Computed values

r²SCAN+rVV10//rev-vdW-DF2 gives the surface reaction Al(C2H5)3* + TiBr4* → Al(C2H5)3Br* + TiBr3* on the Al-terminated γ-TiAl(110) surface (remark: this method puts whole depositions too far uphill; the energy of spin polarization is rev-vdW-DF2's; the slab's lower magnetic state isn't used) a reaction energy (each species adsorbed separately) of 0.56 eV. r²SCAN+rVV10//rev-vdW-DF2 predicts that the reaction SiCl2F(a) → SiCl2(a) + F(a) on IrSi(011), Si termination, b < a < c axis convention (remark: not checked against measurements) has a reaction energy (each species adsorbed separately) of -0.57 eV. optB88-vdW//rev-vdW-DF2 gives conversion of the ring species cyclo[C(CH2CH3)(O)CCCHCH]* to cyclo[C(CH2CH3)(O)CCCCH]* with release of H* onto Ru(10-15) (remark: not checked against measurements) a reaction energy (each species adsorbed separately) of 0.12 eV. r²SCAN+rVV10//rev-vdW-DF2 predicts that loss of one O atom from adsorbed MoO2Br to the surface, forming MoOBr* and O*, on Si-terminated MoSi2(112) in the tetragonal phase (remark: this method puts whole depositions too far uphill; the surface itself rearranges) has a reaction energy (each species adsorbed separately) of -0.12 eV.